formula	space group	functional	result
Sc4Se5	#12	r2SCAN+rVV10	formation energy -1.96 eV per atom
LaPa3O4	#221	HSE06	calculated band gap 0.00 eV
Sc4ZrN2	#156	r²SCAN	density 4.23 g/cm³; energy above competing phases 27 meV/atom; cohesive energy 5.72 eV/atom; states at Fermi level 0.46 per eV per atom
LiYZrON2	#44	HSE06	calculated least direct gap 2.91 eV; calculated band gap with spin-orbit coupling 2.69 eV
K2BaGd2O5	#160	r²SCAN	shear modulus 40 GPa; Young's modulus 103 GPa
TiSeF8	#4	r2SCAN+rVV10	density 3.28 g/cm³; energy above competing phases -1 meV/atom; cohesive energy 4.22 eV/atom
half-Heusler ScPtSb	-	derived from VASP (r2SCAN) and from the RPA on formation and cohesion (on r2SCAN's orbitals)	excess of the RPA's formation energy over the functional's 0.07 eV per atom
NiMnF4	#109	r2SCAN+U	shear modulus 33 GPa; Young's modulus 90 GPa